Simulation summary

## bare monoclinic ZrO2(-111), surface O atom (bonded to 2 Zr, and to Si of the adsorbate; 0.1 Å above the adsorbate-free surface's top heavy atom) beside reacted trisilylamine (split into SiH3 (on O) and H6NSi2 (on Zr)), coverage 0.75 per nm²
r2SCAN+rVV10 results
remark: other products may be lower
length of the shortest oxygen–zirconium bond: 2.20 Å
distance from O to its farthest bonded Zr neighbor: 2.21 Å
length of the O-Si bond to the adsorbed species: 1.64 Å